Simulation summary

At the DFT (r2SCAN) level, Cs2CeBr6 (space group P-3m1, trigonal) (in the unit cell of Cs2CeCl6) shows a bulk modulus K of 30 GPa.